La2AgIn in P4/mmm by DFT-r2SCAN -> magnetic moment 0.1 Bohr magnetons per atom
Np$_{3}$HgTl$_{2}$O$_{12}$ in C2/m, monoclinic by r2SCAN shifted to the HSE06 gap -> calculated absorption onset energy minus bandgap 0.62 eV, direct optical absorption onset E$_{onset}$ at 10 μm⁻¹ 3.74 eV, optical absorption coefficient for vertical transitions at a wavelength of 589 nm 0.00 per μm, maximum theoretical PV efficiency for a 0.5-micrometer-thick absorber (direct absorption only) 2.3 %